Formula; Symmetry; System; Functional; Remark; Result
trigonal YScAlN3; P3m1; +0.8% uniaxial strain along [1-100]; GGA-PBEsol; -; "min. optical phonon freq. at Γ (imag. as negative) 144.6 cm⁻¹; κl,avg (300 K) 7.691 W/mK; κ_lat ⊥ c at 300 K 7.913 W/mK; lattice thermal conductivity parallel to c (300 K) 7.246 W/mK; direction-averaged lattice contribution to the thermal conductivity at 300 K with every element isotopically pure 7.692 W/mK"
cubic nitrogen(IV) oxide; Im-3; at 4 GPa; PET-MAD-S 1.6+D3(BJ) (machine-learned potential); -; min. optical phonon freq. at Γ (imag. as negative) 87.90 cm⁻¹
hexagonal Ir2B3; P63/mmc; -; GGA-PBEsol; -; "min. optical phonon freq. at Γ (imag. as negative) 76.21 cm⁻¹; ab-plane electron-phonon resistivity at 300 K 32.01 μΩ cm; c-axis resistivity due to electron-phonon scattering at 300 K 180.7 μΩ cm; λep 0.673; conduction-electron mean free path at 300 K 3.401 nm"
tetragonal Ag2CuTaTe4; P-42m; -; GGA-PBEsol; -; "min. optical phonon freq. at Γ (imag. as negative) 41.17 cm⁻¹; ⟨ε∞⟩ 8.303; κl,avg (300 K) 3.111 W/mK; κ_lat ⊥ c at 300 K 2.858 W/mK; lattice thermal conductivity parallel to c (300 K) 3.616 W/mK; direction-averaged lattice contribution to the thermal conductivity at 300 K with every element isotopically pure 3.129 W/mK"
SiGeN2O; P1; +1.5% biaxial strain in the (001) plane; PET-OMat-S (machine-learned potential); -; min. optical phonon freq. at Γ (imag. as negative) 146.1 cm⁻¹
MnFeZn4; P4/mmm; -0.8% uniaxial strain along [100]; r²SCAN; -; min. optical phonon freq. at Γ (imag. as negative) 85.04 cm⁻¹
Sn2Bi2STe4; R3m; on the lattice of Ge2Bi2STe4; rVV10; -; min. optical phonon freq. at Γ (imag. as negative) 27.81 cm⁻¹
trigonal Ge5Si2C; P3m1; -0.75% uniaxial strain along [11-20]; SevenNet-0 (machine-learned potential); -; min. optical phonon freq. at Γ (imag. as negative) 48.23 cm⁻¹
tetragonal CaMg2Pt3; P4/mmm; -; PET-OMat-S (machine-learned potential); -; min. optical phonon freq. at Γ (imag. as negative) 60.76 cm⁻¹
hexagonal RbVCl3; P63/mmc; -; HSE06; not the ground state; min. optical phonon freq. at Γ (imag. as negative) 12.76 cm⁻¹
orthorhombic MnCo2Sn3; Cmmm; +2% biaxial strain in the (100) plane; GGA-PBEsol; -; min. optical phonon freq. at Γ (imag. as negative) 86.65 cm⁻¹
trigonal La2YO3; P-3m1; +2.4% biaxial strain in the (0001) plane, other dimensions held; r²SCAN; -; min. optical phonon freq. at Γ (imag. as negative) 98.75 cm⁻¹
trigonal Cd3Zn3S4Te2; P3m1; -; r²SCAN; -; "min. optical phonon freq. at Γ (imag. as negative) 23.47 cm⁻¹; κl,avg (300 K) 5.965 W/mK; κ_lat ⊥ c at 300 K 6.773 W/mK; direction-averaged lattice contribution to the thermal conductivity at 300 K with every element isotopically pure 6.130 W/mK"
hexagonal zirconium(IV) telluride; P63mc; on the lattice of TiTe2; r2SCAN+D3(BJ); -; min. optical phonon freq. at Γ (imag. as negative) 27.81 cm⁻¹
trigonal ordered Ga0.5Al0.5P0.75As0.25; P3m1; -; r²SCAN; -; "min. optical phonon freq. at Γ (imag. as negative) 59.59 cm⁻¹; ⟨ε∞⟩ 8.639; orientationally averaged refractive index in the long-wavelength limit 2.939"
Sn2Ge3C; Cm; -; PET-OMAD-S (machine-learned potential); -; min. optical phonon freq. at Γ (imag. as negative) 61.37 cm⁻¹
tetragonal CuSnAs2; I-42d; -; LDA; -; min. optical phonon freq. at Γ (imag. as negative) 64.23 cm⁻¹
Ta2Nb5; I4/mmm; -; HSE06; -; min. optical phonon freq. at Γ (imag. as negative) 28.84 cm⁻¹
Co7Al; Fm-3m; -1.5% uniaxial strain along [001]; PET-OMat-S (machine-learned potential); -; min. optical phonon freq. at Γ (imag. as negative) 87.42 cm⁻¹
Heusler Co2MnSb; -; at 3 GPa; LDA; -; min. optical phonon freq. at Γ (imag. as negative) 196.3 cm⁻¹
Hg2Zn2Se3Te; Cm; -2.4% biaxial strain in the (001) plane; Stillinger-Weber (force field); -; min. optical phonon freq. at Γ (imag. as negative) 51.86 cm⁻¹
monoclinic Pb3Hg2Se3Te2; Cm; -; r²SCAN; doubtful: this method may have relaxed the cell to another structure than the given one; min. optical phonon freq. at Γ (imag. as negative) 17.59 cm⁻¹
rhombohedral Cs2RbMg3H9; R-3m; -3% uniaxial strain along [11-20]; LC-ωPBE; -; min. optical phonon freq. at Γ (imag. as negative) 59.59 cm⁻¹
CsGeBr3; Pnma; -; PET-OMat-S (machine-learned potential); -; min. optical phonon freq. at Γ (imag. as negative) -66.72 cm⁻¹
rhombohedral CdAlAsSe; R3m; -; r²SCAN; -; "min. optical phonon freq. at Γ (imag. as negative) 52.25 cm⁻¹; ⟨ε∞⟩ 7.462; orientationally averaged refractive index in the long-wavelength limit 2.732"
rhombohedral YCuAu4; R3m; -; PET-MAD-S 1.6 (machine-learned potential); -; min. optical phonon freq. at Γ (imag. as negative) 32.97 cm⁻¹
cubic Cr2Co; Fd-3m; -; MEAM (force field); -; min. optical phonon freq. at Γ (imag. as negative) 377.6 cm⁻¹
cubic NbRh2Al; Fm-3m; -; HSE06; doubtful; min. optical phonon freq. at Γ (imag. as negative) -116.1 cm⁻¹
Pt8AgAu; P2/m; -; r²SCAN; -; min. optical phonon freq. at Γ (imag. as negative) 31.70 cm⁻¹
Zn5SSe4; R3m; +2.4% biaxial strain in the (11-20) plane, other dimensions held; GGA-PBEsol; -; min. optical phonon freq. at Γ (imag. as negative) 38.65 cm⁻¹
CS14; R-3m; at 6 GPa; rVV10; -; min. optical phonon freq. at Γ (imag. as negative) 38.24 cm⁻¹
orthorhombic GaB2As2Sb; Imm2; -; PET-OMAD-S (machine-learned potential); -; min. optical phonon freq. at Γ (imag. as negative) 86.56 cm⁻¹